DFT results

Calculations on the (110) surface of Zr2VN2 in C2/m (4.1 Å film) with r²SCAN+SOC yield an electron work function of 3.0 eV. Calculations on the (001) surface of Ti2NbSn in Cmcm (9.4 Å film) with DFT-r2SCAN yield an electron work function of 4.3 eV.